Computed values

tetragonal HfPt2Au (P4/mmm, No. 123) by r2SCAN => unscreened plasma frequency 5.01 eV, root-mean-square Fermi velocity 7.89 ×10⁵ m/s, resistivity–mean free path product (ρλ) 15.9 ×10⁻¹⁶ Ω m², minimum plasma frequency 3.76 eV, largest principal value of ωp 5.53 eV, product of bulk resistivity and mean free path (ρ0λ) along the optimal axis 12.9 ×10⁻¹⁶ Ω m²
trigonal CuAuBi (P-3m1, No. 164) by r²SCAN+rVV10 => unscreened plasma frequency 6.31 eV, root-mean-square Fermi velocity 10.1 ×10⁵ m/s, resistivity–mean free path product (ρλ) 12.8 ×10⁻¹⁶ Ω m², minimum plasma frequency 5.71 eV, largest principal value of ωp 6.59 eV, product of bulk resistivity and mean free path (ρ0λ) along the optimal axis 11.6 ×10⁻¹⁶ Ω m²
CaLaCuSn (F-43m) by r2SCAN => unscreened plasma frequency 2.79 eV, root-mean-square Fermi velocity 4.97 ×10⁵ m/s, resistivity–mean free path product (ρλ) 34.3 ×10⁻¹⁶ Ω m²
cubic Ni3FeSe4 (P-43m, No. 215) by r2SCAN => unscreened plasma frequency 2.83 eV, root-mean-square Fermi velocity 3.40 ×10⁵ m/s, resistivity–mean free path product (ρλ) 21.6 ×10⁻¹⁶ Ω m², current spin polarisation P 85 %
orthorhombic RaInP (Pnma, No. 62) by r²SCAN+rVV10 => unscreened plasma frequency 0.78 eV, root-mean-square Fermi velocity 4.87 ×10⁵ m/s, resistivity–mean free path product (ρλ) 416 ×10⁻¹⁶ Ω m², minimum plasma frequency 0.48 eV, largest principal value of ωp 1.14 eV, product of bulk resistivity and mean free path (ρ0λ) along the optimal axis 214 ×10⁻¹⁶ Ω m²
tetragonal LaCo2Zn9 (I41/amd, No. 141) by r2SCAN => unscreened plasma frequency 2.36 eV, root-mean-square Fermi velocity 2.70 ×10⁵ m/s, resistivity–mean free path product (ρλ) 26.3 ×10⁻¹⁶ Ω m², minimum plasma frequency 1.71 eV, largest principal value of ωp 2.63 eV, product of bulk resistivity and mean free path (ρ0λ) along the optimal axis 21.7 ×10⁻¹⁶ Ω m²
monoclinic YSi (yttrium monosilicide) (P21/m, No. 11) by r2SCAN => unscreened plasma frequency 3.29 eV, root-mean-square Fermi velocity 4.46 ×10⁵ m/s, resistivity–mean free path product (ρλ) 20.9 ×10⁻¹⁶ Ω m², minimum plasma frequency 1.18 eV, largest principal value of ωp 5.07 eV, product of bulk resistivity and mean free path (ρ0λ) along the optimal axis 9.08 ×10⁻¹⁶ Ω m²
Y4ZnAl3 (Imm2) by r2SCAN => unscreened plasma frequency 2.75 eV, root-mean-square Fermi velocity 3.31 ×10⁵ m/s, resistivity–mean free path product (ρλ) 22.9 ×10⁻¹⁶ Ω m², minimum plasma frequency 1.47 eV, largest principal value of ωp 3.87 eV, product of bulk resistivity and mean free path (ρ0λ) along the optimal axis 12.4 ×10⁻¹⁶ Ω m²
orthorhombic Sc3Pd4Zn4 (Immm, No. 71) by r2SCAN => unscreened plasma frequency 3.88 eV, root-mean-square Fermi velocity 4.39 ×10⁵ m/s, resistivity–mean free path product (ρλ) 15.6 ×10⁻¹⁶ Ω m², minimum plasma frequency 3.65 eV, largest principal value of ωp 4.30 eV, product of bulk resistivity and mean free path (ρ0λ) along the optimal axis 12.0 ×10⁻¹⁶ Ω m²
FePdPt2 (R3m) by r2SCAN => unscreened plasma frequency 6.52 eV, root-mean-square Fermi velocity 5.49 ×10⁵ m/s, resistivity–mean free path product (ρλ) 7.34 ×10⁻¹⁶ Ω m², minimum plasma frequency 4.01 eV, largest principal value of ωp 7.47 eV, product of bulk resistivity and mean free path (ρ0λ) along the optimal axis 5.68 ×10⁻¹⁶ Ω m²
BaAuIn (P-62m) by r2SCAN => unscreened plasma frequency 3.40 eV, root-mean-square Fermi velocity 4.58 ×10⁵ m/s, resistivity–mean free path product (ρλ) 21.4 ×10⁻¹⁶ Ω m², minimum plasma frequency 3.26 eV, largest principal value of ωp 3.66 eV, product of bulk resistivity and mean free path (ρ0λ) along the optimal axis 16.3 ×10⁻¹⁶ Ω m²
tetragonal PdCuAu (I4mm, No. 107) by r2SCAN => unscreened plasma frequency 6.74 eV, root-mean-square Fermi velocity 9.45 ×10⁵ m/s, resistivity–mean free path product (ρλ) 10.4 ×10⁻¹⁶ Ω m², minimum plasma frequency 6.68 eV, largest principal value of ωp 6.86 eV, product of bulk resistivity and mean free path (ρ0λ) along the optimal axis 10.1 ×10⁻¹⁶ Ω m²